LaPSe4 (P21/m)
functional: DFT-HSE06
computed band-gap energy: 2.11 eV

ScZnGa6 (Cmmm)
functional: DFT-r2SCAN
Ga 4p PDOS per atom integrated over occupied states: 2.1
Ga 4p-band center vs. EF (occupied states): -4.01 eV

AuIrF6 (#2)
functional: DFT-r2SCAN
magnetization: 0.20 T

Ni5GeSe2 (#139)
functional: r2SCAN+rVV10
magnetic moment per atom: 0.00 μ_B/atom